Computed values

At the HSE12 level, a (110)-oriented Zr3RuO surface in Cmcm (9.4 Å film) shows a calculated electronic band gap of 0.00 eV.